GGA-PBEsol predicts that Pb3CdTe2Se2 (Cm) (1 + 1 superlattice) has a ΔE$_{f}$ of -0.42 eV atom⁻¹.
GGA-PBE predicts that ZnCdHg2S4 (Pm) (1 + 1 superlattice) (remark: doubtful: it includes the strain energy of another functional's geometry) has a ΔE$_{f}$ of -0.43 eV atom⁻¹.
GGA-PBE gives Cd3 Mg1 Se4 (P-43m) a ΔE$_{f}$ of -0.78 eV atom⁻¹.
PET-MAD-S 1.6 (machine-learned potential) gives Ir1 Mo6 Pt1 (P-4m2) (2 + 2 superlattice) a ΔE$_{f}$ of -0.09 eV atom⁻¹.
MS2 predicts that Na2GaAlO4 (P-3m1) (remark: doubtful: it includes the strain energy of another functional's geometry) has a ΔE$_{f}$ of -1.90 eV atom⁻¹.
DFT-LDA gives a freestanding sheet of S2 Ta1 (remark: doubtful: it includes the strain energy of another functional's geometry) a ΔE$_{f}$ of -1.18 eV atom⁻¹.
GGA-PBE gives Al1 Sb1 Ti2 (Pmmm) a ΔE$_{f}$ of -0.30 eV atom⁻¹.
GGA-PBE gives Ba1 O6 Sn1 Sr1 Zr1 (P4mm) (1 + 1 superlattice) (remark: doubtful: it includes the strain energy of another functional's geometry) a ΔE$_{f}$ of -2.66 eV atom⁻¹.
optB88-vdW gives Ag1 K2 P1 (Cmcm) (remark: doubtful: it includes the strain energy of another functional's geometry) a ΔE$_{f}$ of -0.44 eV atom⁻¹.
DFT-LDA predicts that Nb1 S4 W1 (P-6m2) (remark: doubtful: it includes the strain energy of another functional's geometry) has a ΔE$_{f}$ of -1.13 eV atom⁻¹.
r²SCAN gives C1 Ge1 Pb4 Sn2 (P3m1) (1 + 1 superlattice) a ΔE$_{f}$ of 0.61 eV atom⁻¹.
PET-OMAD-S (machine-learned potential) predicts that Cd1 Mg1 S1 Se1 (I2$_{1}$2$_{1}$2$_{1}$) (1 + 1 superlattice) has a ΔE$_{f}$ of -0.95 eV atom⁻¹.
r²SCAN gives Ru2RhNiAl4 (Pmm2) a ΔE$_{f}$ of -0.88 eV atom⁻¹.
r²SCAN gives Ag1 Au1 Nb1 Sc2 Ta1 (Cm) (2 + 2 superlattice) (remark: doubtful: it includes the strain energy of another functional's geometry) a ΔE$_{f}$ of -0.10 eV atom⁻¹.
GGA-PBEsol gives Al1 Ga1 In1 N3 (Pmm2) (2 + 2 superlattice) a ΔE$_{f}$ of -0.68 eV atom⁻¹.
PET-OMat-S (machine-learned potential) gives Ba2 Se3 Sr2 Te1 (P4mm) (2 + 2 superlattice) a ΔE$_{f}$ of -1.94 eV atom⁻¹.
r²SCAN gives In1 Na1 Se2 (I-42d) a ΔE$_{f}$ of -1.00 eV atom⁻¹.
GGA-PBE predicts that Co2 Ge3 Ni2 Si1 (Pm) (1 + 1 superlattice) has a ΔE$_{f}$ of -0.33 eV atom⁻¹.
GGA-PBE predicts that chalcopyrite CuGaSe$_{2}$ has a ΔE$_{f}$ of -0.48 eV atom⁻¹. In the lab, CuGaSe2 (I-42d) shows a formation enthalpy of -316.6 kJ/mol.
SevenNet-l3i5 (machine-learned potential) predicts that Co2 Cu1 Ge2 (Pmma) has a ΔE$_{f}$ of -0.22 eV atom⁻¹.
r²SCAN predicts that S8 Sn2 W1 Zr1 (C2/m) has a ΔE$_{f}$ of -0.77 eV atom⁻¹.
PET-OMat-S (machine-learned potential) predicts that N1 Sr2 (R-3m) has a ΔE$_{f}$ of -0.58 eV atom⁻¹.
GGA-PBEsol predicts that Co1 Mn1 Si1 (P6$_{3}$/mmc) has a ΔE$_{f}$ of -0.48 eV atom⁻¹.
r²SCAN predicts that Mg3 S1 Se5 Zn3 (Cm) (1 + 1 superlattice) has a ΔE$_{f}$ of -1.15 eV atom⁻¹.
GGA-PBE predicts that Al2 N1 P1 (P3m1) has a ΔE$_{f}$ of -0.68 eV atom⁻¹.
PW91 predicts that Cd2 Se1 Te1 (C2/m) (remark: doubtful: it includes the strain energy of another functional's geometry) has a ΔE$_{f}$ of -0.38 eV atom⁻¹.
PET-OMAD-S (machine-learned potential) gives C2 Nb1 Zr1 (P4/mmm) a ΔE$_{f}$ of -0.81 eV atom⁻¹.
MACE-MPA-0 (machine-learned potential) predicts that MnPdNi2 (I-4m2) (remark: not the ground state) has a ΔE$_{f}$ of -0.09 eV atom⁻¹.
PBE+D3(BJ) predicts that a freestanding sheet of Ga1 S1 has a ΔE$_{f}$ of -0.67 eV atom⁻¹.
rev-vdW-DF2 predicts that Se1 Te7 W4 (Pm) has a ΔE$_{f}$ of -0.11 eV atom⁻¹.
GGA-PBEsol predicts that As1 Bi1 Co1 Pd1 (Pmm2) has a ΔE$_{f}$ of -0.12 eV atom⁻¹.
PET-MAD-S 1.6+D3(BJ) (machine-learned potential) gives 1T-SnSSe a ΔE$_{f}$ of -0.51 eV atom⁻¹.